Calculated properties

Q: What does PBE0-D3(BJ)//ωB97X-D3(BJ) give for the gas-phase abstraction Ta((CH3)3CN)(N(CH3)2)3 + OH → Ta(CH3C(CH2)(CH3)N)(N(CH3)2)3 + H2O (remark: the same calculation in ωB97M-V missed its lab check on transition metals' reaction enthalpies)?
A: The reaction enthalpy at 298 K is -63.6 kJ/mol.

Q: What does r2SCAN-D4//ωB97X-D3(BJ) give for the gas-phase ligand exchange Rh(MeCp)(chd) + AlCl3 → Rh(chd)Cl + Al(MeCp)Cl2 (chd: 1,3-cyclohexadiene) (remark: not checked against measurements)?
A: The reaction enthalpy at 298 K is 131.0 kJ/mol.

Task: estimate the ωB97M-V//ωB97X-D3(BJ) result for the oxidative addition RhH(PF<sub>3</sub>)<sub>3</sub>(g) + HCl(g) → RhH<sub>2</sub>Cl(PF<sub>3</sub>)<sub>3</sub>(g) (remark: this method missed its lab check on transition metals' reaction enthalpies).
Answer: reaction enthalpy at 298 K -62.4 kJ/mol, Gibbs energy of reaction at 100 °C and 1 bar -3.9 kJ/mol, Gibbs energy of reaction at 200 °C and 1 bar 12.3 kJ/mol, Gibbs energy of reaction at 300 °C and 1 bar 28.5 kJ/mol and Gibbs energy of reaction at 400 °C and 1 bar 44.7 kJ/mol

Task: estimate the ωB97M-V//ωB97X-D3(BJ) result for the protolytic elimination of HCl from YCl<sub>3</sub> + N<sub>2</sub>H<sub>4</sub> to form Y(NH<sub>2</sub>NH)Cl<sub>2</sub> in the gas phase (remark: this method missed its lab check on transition metals' reaction enthalpies).
Answer: reaction enthalpy at 298 K 44.8 kJ/mol, Gibbs energy of reaction at 100 °C and 1 bar 49.2 kJ/mol, Gibbs energy of reaction at 200 °C and 1 bar 50.2 kJ/mol, Gibbs energy of reaction at 300 °C and 1 bar 51.0 kJ/mol and Gibbs energy of reaction at 400 °C and 1 bar 51.6 kJ/mol

Task: estimate the ωB97M-V//ωB97X-D3(BJ) result for the gas-phase ligand exchange Ru(acac)2(CO)2 + Al(CH3)2Cl → Ru(acac)Cl(CO)2 + Al(acac)(CH3)2 (acac: acetylacetonate) (remark: not checked against measurements).
Answer: reaction enthalpy at 298 K -24.3 kJ/mol, Gibbs energy of reaction at 100 °C and 1 bar -30.3 kJ/mol, Gibbs energy of reaction at 200 °C and 1 bar -32.6 kJ/mol, Gibbs energy of reaction at 300 °C and 1 bar -35.0 kJ/mol and Gibbs energy of reaction at 400 °C and 1 bar -37.5 kJ/mol

Task: estimate the CCSD(T)//ωB97X-D3(BJ) result for the gas-phase insertion PtCl2(CO)2 + SiHCl → Pt(SiHCl2)Cl(CO)2 (remark: the same calculation in ωB97M-V missed its lab check on transition metals' reaction enthalpies).
Answer: reaction enthalpy at 298 K -312.7 kJ/mol

Task: estimate the ωB97M-V//ωB97X-D3(BJ) result for the gas-phase abstraction Hf(N(CH<sub>3</sub>)<sub>2</sub>)4 + CH<sub>3</sub> → Hf(CH<sub>3</sub>NCH<sub>2</sub>)(N(CH<sub>3</sub>)<sub>2</sub>)3 + CH<sub>4</sub> (remark: this method missed its lab check on transition metals' reaction enthalpies).
Answer: reaction enthalpy at 298 K -67.3 kJ/mol, Gibbs energy of reaction at 100 °C and 1 bar -70.3 kJ/mol, Gibbs energy of reaction at 200 °C and 1 bar -71.3 kJ/mol, Gibbs energy of reaction at 300 °C and 1 bar -72.3 kJ/mol and Gibbs energy of reaction at 400 °C and 1 bar -73.4 kJ/mol

Q: What does PBE0-D3(BJ)//ωB97X-D3(BJ) give for the gas-phase ligand-exchange reaction SnH<sub>3</sub>Cl + SiH<sub>4</sub> → SnH<sub>4</sub> + SiH<sub>3</sub>Cl (remark: not checked against measurements)?
A: The reaction enthalpy at 298 K is -3.0 kJ/mol.

Task: estimate the PBE0-D3(BJ)//ωB97X-D3(BJ) result for the reaction of PtCl2(CO)2 with H2O2 to form Pt(OOH)Cl(CO)2 and HCl in the gas phase (remark: the same calculation in ωB97M-V missed its lab check on transition metals' reaction enthalpies).
Answer: reaction enthalpy at 298 K 63.1 kJ/mol

Q: What does PW6B95-D3(BJ)//ωB97X-D3(BJ) give for the gas-phase ligand-exchange reaction TaHI<sub>4</sub> + SiH<sub>4</sub> → TaH<sub>2</sub>I<sub>3</sub> + SiH<sub>3</sub>I (remark: not checked against measurements)?
A: The reaction enthalpy at 298 K is 65.2 kJ/mol.

Q: What does PW6B95-D3(BJ)//ωB97X-D3(BJ) give for the gas-phase ligand-exchange reaction NbHCl<sub>4</sub> + AlH<sub>3</sub> → NbH<sub>2</sub>Cl<sub>3</sub> + AlH<sub>2</sub>Cl (remark: not checked against measurements)?
A: The reaction enthalpy at 298 K is -28.5 kJ/mol.

Q: What does PW6B95-D3(BJ)//ωB97X-D3(BJ) give for Rh(Me-amd)(CO)<sub>2</sub>(g) + PH<sub>3</sub>(g) → Rh(PH<sub>2</sub>)(CO)<sub>2</sub>(g) + HMe-amd(g) (HMe-amd: N,N'-dimethylacetamidine, Me-amd: N,N'-dimethylacetamidinate) (remark: the same calculation in ωB97M-V missed its lab check on transition metals' reaction enthalpies)?
A: The reaction enthalpy at 298 K is 81.2 kJ/mol.

Task: estimate the CCSD(T)//ωB97X-D3(BJ) result for the protolytic elimination of HF from WO(CH<sub>3</sub>O)F<sub>3</sub> + CH<sub>3</sub>OH to form WO(CH<sub>3</sub>O)<sub>2</sub>F<sub>2</sub> in the gas phase (remark: the same calculation in ωB97M-V missed its lab check on transition metals' reaction enthalpies).
Answer: reaction enthalpy at 298 K 3.6 kJ/mol

Q: What does ωB97M-V//ωB97X-D3(BJ) give for the gas-phase ligand exchange Sn(N(CH3)2)4 + AlCl3 → Sn(N(CH3)2)3Cl + Al(N(CH3)2)Cl2 (remark: not checked against measurements)?
A: The reaction enthalpy at 298 K is -46.5 kJ/mol, the Gibbs energy of reaction at 100 °C and 1 bar is -52.7 kJ/mol, the Gibbs energy of reaction at 200 °C and 1 bar is -54.7 kJ/mol, the Gibbs energy of reaction at 300 °C and 1 bar is -56.6 kJ/mol and the Gibbs energy of reaction at 400 °C and 1 bar is -58.6 kJ/mol.

Task: estimate the PBE0-D3(BJ)//ωB97X-D3(BJ) result for the gas-phase reaction Ru(dmbd)(CO)2 + Si(NH2)4 → RuH(NHSi(NH2)3)(dmbd)(CO)2 (second reactant: a molecular model of an amino group; surface modeled: silicon nitride; dmbd: 2,3-dimethylbutadiene) (remark: not checked against measurements; the new group bends back onto the metal, which a surface may not allow).
Answer: reaction enthalpy at 298 K -25.7 kJ/mol

Task: estimate the CCSD(T)//ωB97X-D3(BJ) result for the gas-phase reaction CuI + HN(CH<sub>3</sub>)<sub>2</sub> → Cu(N(CH<sub>3</sub>)<sub>2</sub>) + HI (remark: the same calculation in ωB97M-V missed its lab check on transition metals' reaction enthalpies).
Answer: reaction enthalpy at 298 K 181.0 kJ/mol

Task: estimate the PBE0-D3(BJ)//ωB97X-D3(BJ) result for the gas-phase abstraction Al(CH3CH(CH3)O)(CH3)2 + Br → Al(CH3C(CH3)O)(CH3)2 + HBr.
Answer: reaction enthalpy at 298 K 9.3 kJ/mol

Task: estimate the ωB97M-V//ωB97X-D3(BJ) result for the gas-phase ligand exchange Rh(Me-amd)(CO)2 + Al(CH3)3 → Rh(CH3)(CO)2 + Al(Me-amd)(CH3)2 (Me-amd: N,N'-dimethylacetamidinate) (remark: not checked against measurements).
Answer: reaction enthalpy at 298 K -8.2 kJ/mol, Gibbs energy of reaction at 100 °C and 1 bar -13.2 kJ/mol, Gibbs energy of reaction at 200 °C and 1 bar -14.9 kJ/mol, Gibbs energy of reaction at 300 °C and 1 bar -16.7 kJ/mol and Gibbs energy of reaction at 400 °C and 1 bar -18.5 kJ/mol

Q: What does PBE0-D3(BJ)//ωB97X-D3(BJ) give for the protolytic elimination of HCl from Sc(CH<sub>3</sub>O)Cl<sub>2</sub> + CH<sub>3</sub>OH to form Sc(CH<sub>3</sub>O)<sub>2</sub>Cl in the gas phase (remark: the same calculation in ωB97M-V missed its lab check on transition metals' reaction enthalpies)?
A: The reaction enthalpy at 298 K is 31.7 kJ/mol.

Q: What does PBE0-D3(BJ)//ωB97X-D3(BJ) give for the metathesis reaction RuF5 + SiCl4 → RuClF4 + SiCl3F in the gas phase (remark: not checked against measurements)?
A: The reaction enthalpy at 298 K is -110.5 kJ/mol.

Task: estimate the CCSD(T)//ωB97X-D3(BJ) result for the gas-phase ligand-exchange reaction SiH(CH<sub>3</sub>)<sub>3</sub> + GeH<sub>4</sub> → SiH<sub>2</sub>(CH<sub>3</sub>)<sub>2</sub> + GeH<sub>3</sub>CH<sub>3</sub> (remark: not checked against measurements).
Answer: reaction enthalpy at 298 K 14.6 kJ/mol

Q: What does ωB97M-V//ωB97X-D3(BJ) give for the gas-phase protolysis Co(CH2CHCH2)(CO)3 + (CH3)3CNH2 → Co((CH3)3CNH)(CO)3 + CH3CHCH2 (remark: this method missed its lab check on transition metals' reaction enthalpies; a ground state's spin is unsure)?
A: The reaction enthalpy at 298 K is 51.0 kJ/mol, the Gibbs energy of reaction at 100 °C and 1 bar is 34.7 kJ/mol, the Gibbs energy of reaction at 200 °C and 1 bar is 31.3 kJ/mol, the Gibbs energy of reaction at 300 °C and 1 bar is 28.0 kJ/mol and the Gibbs energy of reaction at 400 °C and 1 bar is 24.8 kJ/mol.

Task: estimate the ωB97M-V//ωB97X-D3(BJ) result for the gas-phase ligand-exchange reaction WHF<sub>5</sub> + BH<sub>3</sub> → WH<sub>2</sub>F<sub>4</sub> + BH<sub>2</sub>F (remark: not checked against measurements).
Answer: reaction enthalpy at 298 K -61.6 kJ/mol, Gibbs energy of reaction at 100 °C and 1 bar -63.7 kJ/mol, Gibbs energy of reaction at 200 °C and 1 bar -64.3 kJ/mol, Gibbs energy of reaction at 300 °C and 1 bar -64.9 kJ/mol and Gibbs energy of reaction at 400 °C and 1 bar -65.4 kJ/mol

Q: What does PBE0-D3(BJ)//ωB97X-D3(BJ) give for the gas-phase ligand exchange ScCp3 + AlCl3 → ScCp2Cl + AlCpCl2 (remark: not checked against measurements)?
A: The reaction enthalpy at 298 K is -53.4 kJ/mol.

Task: estimate the PW6B95-D3(BJ)//ωB97X-D3(BJ) result for the gas-phase abstraction In(CH3)3 + O → In(CH2)(CH3)2 + OH.
Answer: reaction enthalpy at 298 K -8.3 kJ/mol

Q: What does PBE0-D3(BJ)//ωB97X-D3(BJ) give for the oxidative addition IrH(PF<sub>3</sub>)<sub>3</sub>(g) + H<sub>2</sub>O(g) → IrH<sub>2</sub>(OH)(PF<sub>3</sub>)<sub>3</sub>(g) (remark: the same calculation in ωB97M-V missed its lab check on transition metals' reaction enthalpies)?
A: The reaction enthalpy at 298 K is -15.1 kJ/mol.

Q: What does r2SCAN-D4//ωB97X-D3(BJ) give for the protolytic elimination of HCl from MoOClI<sub>3</sub> + HI to form MoOI<sub>4</sub> in the gas phase (remark: the same calculation in ωB97M-V missed its lab check on transition metals' reaction enthalpies)?
A: The reaction enthalpy at 298 K is 4.4 kJ/mol.

Q: What does r2SCAN-D4//ωB97X-D3(BJ) give for the gas-phase oxidative addition Rh(Me-amd)(CO) + CH4 → RhH(Me-amd)(CH3)(CO) (Me-amd: N,N'-dimethylacetamidinate) (remark: the same calculation in ωB97M-V missed its lab check on transition metals' reaction enthalpies)?
A: The reaction enthalpy at 298 K is -42.6 kJ/mol.

Task: estimate the PW6B95-D3(BJ)//ωB97X-D3(BJ) result for the gas-phase ligand-exchange reaction RuOF<sub>4</sub> + BCl<sub>3</sub> → RuOClF<sub>3</sub> + BCl<sub>2</sub>F (remark: not checked against measurements).
Answer: reaction enthalpy at 298 K -104.2 kJ/mol

Q: What does ωB97M-V//ωB97X-D3(BJ) give for the gas-phase protolysis Ir(EtCp)(CO)2 + CH3OH → Ir(CH3O)(CO)2 + EtCpH (EtCpH: 1-ethylcyclopentadiene) (remark: this method missed its lab check on transition metals' reaction enthalpies)?
A: The reaction enthalpy at 298 K is 169.0 kJ/mol, the Gibbs energy of reaction at 100 °C and 1 bar is 158.6 kJ/mol, the Gibbs energy of reaction at 200 °C and 1 bar is 155.8 kJ/mol, the Gibbs energy of reaction at 300 °C and 1 bar is 153.1 kJ/mol and the Gibbs energy of reaction at 400 °C and 1 bar is 150.5 kJ/mol.

Task: estimate the r2SCAN-D4//ωB97X-D3(BJ) result for the gas-phase protolysis Al(CH3)2Cl + CH3CH2OH → Al(CH3CH2O)(CH3)2 + HCl.
Answer: reaction enthalpy at 298 K 28.1 kJ/mol

Q: What does PBE0-D3(BJ)//ωB97X-D3(BJ) give for the gas-phase ligand exchange ZrHF3 + BH3 → ZrH2F2 + BH2F (remark: not checked against measurements)?
A: The reaction enthalpy at 298 K is 80.8 kJ/mol.